{"formula": "GeSiO4", "sg": "C2221", "xc": "HSE06@PBE", "calculated band gap [eV]": 6.1}
{"formula": "Al2BN3", "sg": "P3m1", "xc": "AM05", "calculated band gap [eV]": 4.3}
{"formula": "Cd3In2GeO8", "sg": "Cm", "xc": "HSE06@PBE", "calculated band gap [eV]": 1.7}
{"formula": "Hf2ZrSe4Te2", "sg": "C2/m", "case": "+4.5% biaxial strain in the (100) plane, other dimensions held", "xc": "DFT (PBE)", "remark": "doubtful: the gap is so narrow that the bands may be crossed or inverted", "calculated band gap [eV]": 0.1}
{"formula": "Cd5S2Se2Te", "sg": "R3m", "xc": "DFT-LDA", "calculated band gap [eV]": 0.0}
{"formula": "CaH4ZnO4", "case": "sheet", "xc": "optB88-vdW", "calculated band gap [eV]": 3.3}
{"formula": "K4SnS4", "sg": "P-43m", "xc": "PBEsol+D3(BJ)", "calculated band gap [eV]": 2.0}
{"formula": "cubic spinel CdIn2O4", "xc": "WC", "calculated band gap [eV]": 0.9}
{"formula": "Pt3Cu5", "sg": "P2/m", "xc": "DFT-LDA", "calculated band gap [eV]": 0.0}
{"formula": "VPtSi", "sg": "F-43m", "case": "on the lattice of TaPtSi", "xc": "DFT (PBE)", "calculated band gap [eV]": 0.0}
{"formula": "SnSiO4", "sg": "F-43m", "xc": "DFT (PBE)", "calculated band gap [eV]": 2.9}
{"formula": "K2Li3GaO4", "sg": "P21/c", "case": "-1.6% biaxial strain in the (001) plane", "xc": "HSE06@PBE", "calculated band gap [eV]": 5.2}